DFT results

optB88-vdW predicts that tetragonal tungsten digermanide (WGe2) [I4/mmm, No. 139] (-0.75% uniaxial deformation along [100]) has a theoretical bandgap of 0.00 eV.